First-principles data

Within r2SCAN+rVV10, CsRbNpCl6 in P-31c is found to have an abs(m_spin) on Np (SOC) of 2.71 μB and a total m_s (with SOC) of 2.87 μB per formula unit.
Within r2SCAN+rVV10, K2LaUTe4 in P2/m is found to have an abs(m_spin) on U (SOC) of 2.66 μB and a total m_s (with SOC) of 2.89 μB per formula unit.
Within r2SCAN+rVV10, Ba2NiCuSb2 in P-6m2 is found to have an abs(m_spin) on Ni (SOC) of 0.37 μB and a total m_s (with SOC) of 0.48 μB per formula unit.
Within DFT (r2SCAN), VCo3Pt12 in P4/mmm is found to have an abs(m_spin) on V (SOC) of 1.35 μB, an abs(m_spin) on Co (SOC) of 2.31 μB and a total m_s (with SOC) of 10.19 μB per formula unit.
Within DFT (r2SCAN), Co2TaAl in P4/mmm is found to have an abs(m_spin) on Co (SOC) of 1.20 μB and a total m_s (with SOC) of 2.12 μB per formula unit.
Within DFT (r2SCAN), Sc4CoSb in C2/c is found to have an abs(m_spin) on Co (SOC) of 0.24 μB and a total m_s (with SOC) of 0.35 μB per formula unit.
Fr2Na2IrO4 in C2/m was studied in DFT (r2SCAN), where its abs(m_spin) on Ir (SOC) equals 1.13 μB and its abs(m_spin) on O (SOC) equals 0.26 μB.
Y4SnBiN in Cmcm was studied in r2SCAN+rVV10, where its abs(m_spin) on Y (SOC) equals 0.13 μB and its total m_s (with SOC) equals 1.57 μB per formula unit.